Zn<sub>2</sub>NCl (Pna2<sub>1</sub>, #33), (010) face / r²SCAN / surface energy per unit area: 0.82 J m-2
ZrCu (Cmcm), (001) surface / r²SCAN / surface energy per unit area: 1.85 J m-2
FeThGe<sub>2</sub> (P2<sub>1</sub>/m, #11), (111) face / r²SCAN / surface energy per unit area: 1.14 J m-2
CuHfSb<sub>2</sub> (I-42d, #122), (312) face / r2SCAN+rVV10 (remark: perhaps lowered by a distortion) / surface energy per unit area: 0.15 J m-2
GaMo<sub>3</sub>Si<sub>5</sub> (Fmm2, #42), (100) face / r²SCAN / surface energy per unit area: 2.11 J m-2
Y<sub>2</sub>SrGe<sub>2</sub>Te (Pmmn, #59), (001) face / r²SCAN / surface energy per unit area: 0.23 J m-2
TlPdTb (P-62m, #189), (11-21) face, terminated at a different atomic plane / r²SCAN / surface energy per unit area: 1.08 J m-2
Ta2C (P63/mmc), (10-14) surface / r²SCAN / surface energy per unit area: 2.83 J m-2
Ag<sub>2</sub>NaTe<sub>2</sub> (P-3m1, #164), (01-12) face / r²SCAN / surface energy per unit area: 0.28 J m-2
TaCoPb<sub>2</sub>O<sub>6</sub> (Fm-3m, #225), (100) face, spin-unpolarized / r²SCAN / surface energy per unit area: 0.97 J m-2
ZnPd<sub>5</sub>Ni<sub>4</sub>Ti<sub>2</sub> (P4/mmm, #123), (001) face / r²SCAN / surface energy per unit area: 1.88 J m-2
GaPt<sub>2</sub> (Fm-3m, #225), (100) face / r²SCAN / surface energy per unit area: 1.70 J m-2
Cu3Au-type Ir<sub>3</sub>Pa, (111) face / r²SCAN / surface energy per unit area: 2.30 J m-2
AlRu<sub>11</sub>CrGe<sub>11</sub> (P3, #143), (01-11) face / r²SCAN / surface energy per unit area: 1.78 J m-2
Ni4Ge3Si (P21/m), (016) surface, no spin / r²SCAN / surface energy per unit area: 1.54 J m-2
Sc2Nb2N5H (C2), (103) surface / r²SCAN / surface energy per unit area: 1.30 J m-2
Sc<sub>3</sub>Au<sub>2</sub>AgO<sub>6</sub> (C2/m, #12), (100) face / r²SCAN / surface energy per unit area: 0.83 J m-2
Sc<sub>5</sub>Lu<sub>6</sub>SiO<sub>17</sub>N (Cm, #8), (001) face / r²SCAN / surface energy per unit area: 1.21 J m-2
WIn<sub>34</sub>N<sub>36</sub> (P3, #143), (0001) face / r²SCAN (remark: may be polar) / surface energy per unit area: 1.84 J m-2
MgAlGe (Pnma), (001) surface / r²SCAN / surface energy per unit area: 0.58 J m-2
CaFeMoSb2(PO4)6 (R3), (10-14) surface / r2SCAN+U (remark: may be polar) / surface energy per unit area: 0.79 J m-2
In<sub>6</sub>HgTe<sub>4</sub> (P-1, #2), (10-1) face / r2SCAN+rVV10 (remark: perhaps lowered by a distortion) / surface energy per unit area: 0.36 J m-2
BeCd<sub>2</sub>MgS<sub>4</sub> (I-4, #82), (102) face / r2SCAN+rVV10 / surface energy per unit area: 0.67 J m-2
WAcN<sub>3</sub> (R3c, #161), (11-20) face / r2SCAN+rVV10 / surface energy per unit area: 1.61 J m-2